## low-density a-InGaZnO$_{4}$ model with ρ = 5.53 g·cm⁻³, In atom (bonded to 6 O; 2.81 Å from the defect) at interstitial H (charge +1; as a hydroxyl; nearest metals Zn at 2.5 Å, Zn at 2.5 Å, In at 2.8 Å, Zn at 3.4 Å and In at 3.5 Å)
HSE06 on r²SCAN geometries results
remark: such values missed their lab check, which had only other elements; a learned potential made the glass; the sign means little, as η is near 1
quadrupole coupling constant C_Q of ¹¹⁵In: -254 MHz